Calculated properties

anatase-type tin dioxide in I41/amd, tetragonal by r2SCAN -> theoretical band gap Eg 2.33 eV [lab value: SnO2 (phase not stated): band gap = 3.6 eV (bulk, approximate)]